Computed values

formula & space group & system & method & result \\
\hline
hexagonal La2O3 & P-3m1 & +1.6% biaxial strain in the (10-10) plane & r²SCAN & wavenumber of the lowest-lying optical phonon at the Brillouin zone centre (negative if imaginary) 99.27 cm^-1 \\
Ti$_4$Si$_2$CN & P$\bar{3}$m1 & - & LDA & density of states within about 0.2 eV of the Fermi energy 0.413 states/eV per atom \\